Simulation summary

Q: What does mBEEF give for the neutral molybdenum vacancy (site 3 of 5) in Mo₁₁W (space group Immm) (24-atom simulation cell)?
A: The density of states within about 0.4 eV of the Fermi level is 0.660 states/eV per atom.